Simulation summary

DFT-PBEsol gives ordered Mo0.75W0.25C [#8] an average nearest-neighbor distance around W (CN = 5) of 2.122 Å and an average nearest-neighbor distance around Mo (CN = 5) of 2.130 Å. DFT-PBEsol predicts that InAl2PAs2 [#44] (at 4 GPa) has an a-axis length of 3.997 Å, a cell parameter along the b axis of 11.93 Å, a length of lattice vector c of 5.639 Å, a volumetric mass density of 4.317 g cm⁻³, a mean nearest-neighbour distance of 2.383 Å and a minimum first-shell distance around In of 2.500 Å. rSCAN predicts that ZrGeO4 [I-4m2] (remark: doubtful: it includes the strain energy of another functional's geometry) has an E_f of -2.67 eV per atom. DFT-PBEsol predicts that TiCu3S4 [#215] has a longitudinal wave velocity of the polycrystalline aggregate of 4.017 km s⁻¹, a transverse wave speed c_T in a polycrystalline solid of 2.184 km s⁻¹ and a Debye characteristic temperature from elastic data of 270.3 K. DFT-PBEsol gives SrZnNBr [R-3m] a C33 of 126.0 GPa, a C44 of 13.95 GPa, a Hill-averaged Poisson ratio of 0.406, a longitudinal wave velocity of the polycrystalline aggregate of 3.932 km s⁻¹, a transverse wave speed c_T in a polycrystalline solid of 1.560 km s⁻¹ and a Debye characteristic temperature from elastic data of 199.8 K. SevenNet-l3i5 (machine-learned potential) gives InGa2AlSb4 [P-42m] (+1% biaxial strain in the (001) plane) an average volume per atom of 31.8 A^3/atom. BEEF-vdW gives LaIn2BiTe4 [P2/m] (+3.6% biaxial strain in the (001) plane, other dimensions held) (remark: doubtful: differences from other cells or methods may come from unequal k-meshes, smearings or other settings; without LO-TO splitting) a top zone-centre optical mode of 119 cm^-1. AFQMC predicts that Sr2AsCl [#166] has an E_coh of 3.811 eV per atom. DFT-PBEsol predicts that MgLaNi2Sb2 [#164] has an E_f of -0.66 eV per atom. hybrid DFT (HSE06) predicts that V2Al [#63] has an E_f of -0.24 eV per atom. r²SCAN+D3(BJ)-ATM gives LiScSTe [#9] an electron effective mass of 1.19 m0. DFT (r2SCAN) gives PtBiTe [#31] ([001] axis strained uniaxially by +2.4%) an a-axis length of 4.235 Å, a cell parameter along the b axis of 5.495 Å, a length of lattice vector c of 6.865 Å, a volumetric mass density of 11.05 g cm⁻³, a mean nearest-neighbour distance of 2.768 Å and a minimum first-shell distance around Pt of 2.758 Å. Experiment gives unstrained PtBiTe (maslovite, Pa-3) a density of 11.81 g/cm³.